DFT results

α-cristobalite SiO2(101) with 4.9 single silanols per nm², band of the B-O stretch of O bonded to B and Si (one mode per cell) at the reacting site after the step O-H* + BCl3 → O-BCl2* + HCl, 1.6 nm² cell
functional: PBEsol
remark: such values missed their lab check in r2SCAN+rVV10; the product may have lower forms
harmonic wavenumber: 1359 cm-1